Simulation summary

formula & symmetry & system & theory & remark & result \\
\hline
Si/Ti-terminated TiSi(210) with one Ti atom 0.4 Å below the surface replaced by Zn & - & b shortest, a longest axis (b < c < a) & rev-vdW-DF2 & this method missed its lab check on pure metals & substitution energy E_sub (Zn on the Ti site, elemental solid reference states) 1.36 eV; energy of the impurity at this site relative to the same kind of site 5.1 Å deep (negative means more stable here) -1.79 eV \\
amorphous GaZnO_x (Ga/Zn = 2/1) & - & O atom (neighbours Ga at 1.86 Å (which has 3 O), Ga at 1.87 Å (4 O), Ga at 2.06 Å (5 O); 2.69 Å from the defect) at an O vacancy with one H 3.6 Å away (charge 0; as H on metal; the missing O was bonded to 2 Ga and 1 Zn; the metals nearest to the vacant site are Ga at 1.6 Å, Ga at 1.8 Å, Zn at 2.1 Å, Ga at 3.2 Å and Ga at 3.3 Å) & LAK on r²SCAN geometries & a learned potential made the glass; this form is never the stable one in HSE06 & s-projected atomic spin population (PAW sphere) 0.006 electrons; n_p↑ − n_p↓ within the atomic PAW sphere 0.071 electrons \\
3C-SiC (F-43m) with Be on 1.56% of the Si sites (7.6×10²⁰ cm⁻³) & - & periodic array of neutral dopants, at the undoped r2SCAN lattice, site symmetry 3m, no spin-orbit coupling & TASK on r²SCAN geometries & not checked against measurements; another form is close in energy, and other methods may prefer it; its carriers are neither clearly free nor bound; the valence band edge is ill-defined & dopant-induced shift ΔE of the lowest-lying sublevel of the minority-spin valence-band edge -0.272 eV; spectral weight of the lowest-lying minority-spin level derived from the valence-band edge 15 %; shift of the second-lowest minority-spin VBM-derived level upon doping -0.091 eV; spectral weight of the second-lowest-energy component of the split valence band maximum in the minority-spin channel 27 %; doping-induced energy shift of the third-lowest VBM-derived level, minority spin 0.166 eV; spectral weight of the third-lowest split valence-band-edge level in the minority-spin channel 51 % \\
amorphous InGaZnO4 (cooled at 3 K/ps) & - & O atom (neighbours Ga at 1.85 Å (which has 5 O), Zn at 2.15 Å (4 O), In at 2.23 Å (6 O), In at 2.25 Å (5 O); 2.44 Å from the defect) at an O vacancy (charge +2; the missing O was bonded to 2 In and 1 Ga; nearest metals Ga at 2.3 Å, In at 2.5 Å, Zn at 2.6 Å, In at 2.9 Å and Zn at 3.2 Å) & LAK on r²SCAN geometries & such values missed their lab check; a learned potential made the glass; includes a lasting rearrangement of the glass & ¹⁷O quadrupole coupling constant (C_Q) 3.53 MHz; EFG tensor asymmetry 0.56 \\
non-crystalline Ga2O3 & - & Ga atom (bonded to 5 O at 1.87 to 2.02 Å), defect-free, melt-quenched sample 7 & LAK on r²SCAN geometries & such values missed their lab check; a learned potential made the glass & ⁷¹Ga NMR quadrupolar coupling parameter C_Q -11.1 MHz \\
isolated Sc impurity on an outermost-layer site of the (0001) surface of ferromagnetic Co & - & - & rev-vdW-DF2 & this method missed its lab check on pure metals & substitution energy of Sc for Co relative to solid Sc and ferromagnetic bulk Co -1.23 eV; energy of the impurity at this site relative to the same kind of site 4.0 Å deep (negative means more stable here) -1.33 eV \\
α-quartz silicon(IV) oxide & P3221 & sulfur on the oxygen site adjacent to aluminum on the silicon site, charge +3, C1 symmetry, local vibrational mode: the only one, mainly a stretch of O-S, in a phonon gap & r²SCAN & the structure may be metastable in r2SCAN & mode kinetic energy fraction on O at 1.57 Å from the defect's S 0.63; fractional contribution of the defect's sulfur atom to the kinetic energy of the mode 0.26; angle between the c axis and the displacement of the defect S atom 5 ° \\
perovskite BaTiO3 with 2 Sr for Ba and 2 Zr for Ti in 8 formula units & - & one quasi-random cell, stress-free, space group Cm, pseudocubic axes a ≤ b ≤ c & LDA & not checked against measurements; its symmetry isn't settled; includes local shifts around the defects & mean Ti polar displacement ⟨u_a⟩ 0.053 angstrom; mean polar off-centring of titanium along the b axis 0.053 angstrom; average polar displacement of Ti along c 0.161 angstrom \\
substrate-free 1L 1T-SnS2 containing an intralayer B interstitial & - & - & HSE06 & such sites, shapes and spins missed their lab check & M_tot (spin only, q = 0) 1 μB; nearest-neighbour B–S distance in charge state 0 1.92 angstrom; net Bader charge of B in the 0 charge state 1.04 e; M_tot (spin only, q = -1) 0.0 μB; nearest-neighbour B–S distance in charge state -1 1.89 angstrom; net Bader charge of B in the -1 charge state 1.06 e \\
ordered Hf0.5Zr0.5O2 & Pc & chromium on the hafnium site, polar orthorhombic phase, Hf and Zr in alternate (001) planes, charge +1, spin 1/2, about C1 symmetry, nucleus: Zr with 7 O at 2.03 to 2.30 Å, 3.33 Å from the atom with the most spin & PBEsol on HSE06 geometries & not checked against measurements; may be spin-contaminated & quadrupole interaction constant eQV_zz/h for zirconium-91 -31.3 MHz \\
interstitial H near the interface of Al2SiO5 on GaN(0001) & - & 2.8 Å into the amorphous Al2SiO5 from interface 2, the N face, (000-1), of GaN against Al2SiO5, bonded to 1 O at charge +1, bonded to 1 Al at charge -1 & TASK & one site in one model; one charge is only metastable; the same calculation in HSE06 missed its lab check & thermodynamic charge-state transition energy (+1/0) from the valence band top of GaN 4.40 eV \\
(111)-oriented CdF2 surface & - & reaction Cd* + F* + C2H6(g) → Cd(C2H5)* + HF(g) at a top Cd atom (originally bonded to 7 F), cell area 1.50 nm² & RPBE//r²SCAN+rVV10 & not checked against measurements; a state may be metastable & energy of reaction for ligand uptake 2.13 eV \\
MoCl5 on Si-terminated tetragonal MoSi2(112) with 4.8 preadsorbed Cl atoms per nm² & - & A = 1.24 nm² & rev-vdW-DF2 & this method missed its lab check on clean surfaces; the surface itself rearranges; the layer rearranges into a higher form than its reference, and a lower one may exist; it may split as it lands & adsorption energy (negative values indicate binding) -1.31 eV \\
gaseous SbCl2(NHtBu) & - & name: (tert-butylamido)dichloroantimony & binary-encounter-Bethe (BEB) theory on G0W0 levels//ωB97X-D3(BJ) & this method missed its lab check & peak value of the total electron ionisation cross-section Q_ion 25.3 Å² \\
In-site-doped In2O3 (Ia-3) with [As]/([As] + [In]) = 3.12% (9.5×10²⁰ cm⁻³) & - & periodic neutral impurity centers of point group 1, first coordination shell of 6 O, pristine r2SCAN lattice vectors, non-SOC calculation & r²SCAN & not checked against measurements; another form is close in energy, and other methods may prefer it & doped-to-undoped conduction band velocity ratio at the filling level for one electron per dopant, corrected for supercell band folding 0.93; spectral weight of the unfolded conduction band at the level corresponding to one electron per dopant 86 %; As contribution to the conduction band at the energy reached by filling it with one electron per dopant 1.8 %; pre-doping CB weight on the replaced atom at E_F for 1 e⁻ per dopant 1.7 % \\
the aqueous cleavage of the Zr-O bond of Zr(OH)2F-OZr(OH)3 (a cluster model of ZrO2) by OH⁻ & - & 3 further explicit waters, etchant at 1 mol/L, hydrolysis & ωB97M-V/SMD//B3LYP-D4 & this method missed its lab check; includes the metal's uptake of water; the metal may hold too few waters; forms with a further bridge, which can be much lower, were left out & G_rel of the reactant complex (RC) at 25 °C, with the infinitely separated reactants set to zero -133.1 kJ mol⁻¹; Gibbs energy of the activated complex for zirconium–oxygen bond rupture minus that of the isolated reactants at 25 °C -81.6 kJ mol⁻¹ \\
amorphous InZnO_x (In/Zn = 1/1) & - & O atom (bonded to 3 In and 1 Zn at 2.15 to 2.20 Å), defect-free, melt-quenched sample 6 & r²SCAN with semicore states & such values missed their lab check; a learned potential made the glass; the sign means little, as η is near 1 & ¹⁷O quadrupole coupling constant (C_Q) -3.55 MHz \\
substitutional H at a site 1.8 Å below the Rh(100) surface & - & H sitting off-center within the vacancy, E_f of the vacancy included & r²SCAN+rVV10 on rescaled rev-vdW-DF2 geometries & the same calculation in rev-vdW-DF2 missed its lab check on pure metals & substitution energy E_sub, H on Rh site, μ_H = ½ μ(H2, gas), μ_Rh = μ(bulk Rh) 1.04 eV; energy of the impurity at this site relative to the same kind of site 3.7 Å deep (negative means more stable here) -0.79 eV \\
alpha-aluminum(III) oxide & - & calcium on the aluminum site, charge +1, spin 1, about C1 symmetry, nucleus: Al with 6 O at 1.80 to 2.05 Å, 2.0 Å from the atom with the most spin, mean of 2 alike & r²SCAN on HSE06 geometries & - & ²⁷Al nuclear quadrupole coupling constant (NQCC) 4.99 MHz; integrated spin magnetization in the atom's Voronoi volume -0.006 electrons \\
non-crystalline In–Ga–Zn oxide with [In]:[Ga]:[Zn] = 4:1:1 & - & O atom (neighbours Zn at 2.02 Å (which has 5 O), Zn at 2.03 Å (5 O), In at 2.11 Å (5 O), In at 2.26 Å (6 O)), non-defective cell, melt-quench realization 7, spectrum broadened by 1 eV, photon energies calibrated using the experimental ZnO peak & r²SCAN with a full core hole & such values missed their lab check; a learned potential made the glass & O K-edge XANES onset energy at σ = 0.25 Mb 531.68 eV; O K-edge XAS centroid (528–548 eV) 538.43 eV; O K-edge XAS peak position (1st of 3 peaks) 533.9 eV; position of the 2nd of 3 oxygen K-edge absorption peaks 537.1 eV; energy of the 3rd of 3 peaks in the O K-edge XAS spectrum 540.2 eV \\
amorphous InGaO_x (In/Ga = 1/1) & - & O atom (bonded to 3 In and 1 Ga; 3.97 Å from the defect) at an O vacancy (charge +2; the missing O was bonded to 2 In and 1 Ga; nearest metals In at 2.1 Å, In at 2.7 Å, Ga at 3.0 Å, Ga at 3.0 Å and Ga at 3.2 Å) & HSE06 on r²SCAN geometries & such values missed their lab check; a learned potential made the glass; includes a lasting rearrangement of the glass & ¹⁷O quadrupole coupling constant (C_Q) 1.80 MHz \\
SnO2(110) (rutile), hydroxylated, with 4.7 terminal OH/nm² and 4.7 bridging OH/nm² & - & C atom (in C2H6Al; bonded to 3 H and Al; one of 2 alike) of the adsorbed product of the step O-H* + AlMe3 → O-AlMe2* + CH4, adsorbed at an areal density of 0.78/nm² & r²SCAN on r²SCAN+rVV10 geometries & the product may have lower forms & ground-state q_Bader(C) -0.74 e; Bader charge on C in the core-hole state, including the charge of the hole -1.38 e; Bader electrons gained by the adsorbate upon core-hole creation (overestimates the charge transfer) 0.11; initial-state ΔBE(C 1s) range across like atoms (max − min) 0.14 eV \\
baddeleyite-type hafnium(IV) oxide & - & osmium on the hafnium site, charge +3, spin 1/2, about C1 symmetry, nucleus: O with 1 Os at 1.95 Å and 3 Hf at 2.23 to 2.37 Å, 1.95 Å from the atom with the most spin & HSE06 & - & smallest-magnitude principal value of the ¹⁷O hyperfine tensor 3.62 MHz; oxygen-17 hyperfine interaction tensor eigenvalue with the middle absolute value 9.08 MHz; ¹⁷O A-tensor eigenvalue of largest magnitude -23.4 MHz; core-polarization contribution to the ¹⁷O isotropic hyperfine coupling constant 5.38 MHz \\
ordered Ga0.25Al0.75P & P-43m & yttrium on the aluminum site, ordered phase of the alloy, optimal growth conditions for incorporation, chemical potentials of -3.71 eV (Y) and -1.45 eV (Al) relative to their elemental references & r²SCAN with HSE06 band edges & not checked against measurements & charge-state 0 formation energy (E_F at the VB maximum) 2.35 eV; formation energy ΔE_f with the Fermi level at the center of the bandgap 2.35 eV \\
w-GaN:In with In at 16.7% of cation sites & - & (0001) film under 0% biaxial strain, one quasirandom Ga40In8N48 supercell, lowest of the unconstrained polarization-reversal paths found, 48 f.u. reversed & r²SCAN+rVV10 & - & transition-state cell volume normalised by the number of cation sites 24.27 Å^3; axial ratio c/a at the transition state 1.654; calculated energy band gap (at the transition state) 1.74 eV \\
bare Si0.5Ge0.5(100) slab with surface dimers buckled in a p(2 × 2) pattern & - & C atom (in C6H18N3Sn; bonded to 3 H and N; one of 6 alike) of reacted Sn(NMe2)4 (split into C6H18N3Sn (on Ge and Si) and C2H6N (on Si)), adsorbed at an areal density of 0.82/nm² & HSE06 ΔSCF on r²SCAN+rVV10 geometries & not checked against measurements; one random arrangement of the alloy; other products may be lower & XPS chemical shift of C 1s relative to carbon bonded to 3 H and N in gaseous tetrakis(dimethylamino)tin -0.54 eV \\
surface step AlH(CH3)2* + CuI* → AlH(CH3)2I* + Cu* on the Al/Cu-terminated (101) surface of θ-CuAl2 & - & - & harmonic transition-state theory on rev-vdW-DF2 & this method missed its lab check on barriers; a bond is so stretched that an adsorbate may be little more than its pieces & 300 °C reverse rate constant per site at unit coverages, log10(k/s⁻¹) 7.1 \\
a shorted capacitor of polar (Pca21) Hf0.5Zr0.5O2 (001) between Ir(001) electrodes & - & 8 cation planes thick, ordered alloy, fcc Ir strained to fit the film, abrupt single-domain model, polarization counted from cubic fluorite & PBEsol with a finer k-mesh on r²SCAN+rVV10 geometries & the same calculation in HSE06 missed its lab check; the electrode is strained by up to 7.4%; an electrode reconstructed & Φ_p (P pointing toward the interface) 1.41 eV \\
uncoated θ-TaN(0001) whose outermost layer is Ta & - & ordered monolayer of the thiol C12H26S (R-SH → RS* + ½ H2, R = dodecyl), molecular coverage 4.48 nm⁻², 1 per periodic cell & optB88-vdW on rev-vdW-DF2 geometries & not checked against measurements; the uncoated surface has a lower, rebuilt form & energy change per molecule on reaction of the gas with the uncoated surface (negative if energy is released) -4.23 eV \\
indium monophosphide & - & arsenic on the indium site, total spin moment of 1 μB in the +1 charge state and 0 μB in the 0 charge state & HSE06 + one-dimensional multiphonon theory & such values missed their lab check badly, and real capture can be far faster & direct multiphonon electron capture cross-section at 300 K, charge state +1 2.8e-14 cm²; direct multiphonon electron capture cross-section at 150 K, charge state +1 1.7e-14 cm²; direct multiphonon electron capture cross-section at 450 K, charge state +1 3.7e-14 cm²; electron capture coefficient C_n at 300 K by direct multiphonon capture, initial charge state +1 1.2e-06 cm³/s; apparent activation energy for thermally activated electron capture, from σ_n(T) near 300 K, capture at charge +1 0.02 eV \\
aluminium nitride & - & zinc on the aluminum site adjacent to yttrium on the aluminum site, charge +1, spin 1, about C1 symmetry, nucleus: Zn with 4 N at 1.93 to 2.19 Å, part of the defect, 1.96 Å from the atom with the most spin & r²SCAN on HSE06 geometries & the isotropic part lacks core polarization & ⁶⁷Zn isotropic hyperfine interaction A_iso -40.6 MHz; axial hyperfine parameter b(⁶⁷Zn) (where A∥ = a + 2b) 2.05 MHz \\
single O atom on a freestanding 1H-WSe2 monolayer with one Se vacancy in the top surface & - & - & HSE06-D3(BJ) on r²SCAN+rVV10 geometries & r2SCAN+rVV10 missed the one such barrier measured; a lower site may be missing; the highest hop lies on one face, not in the crossing; partly strain, at r2SCAN+rVV10's lattice constant & barrier for passage through the layer for an atom arriving from above, measured from where it lands 6.63 eV; permeation barrier from below, referenced to the landing site 1.63 eV \\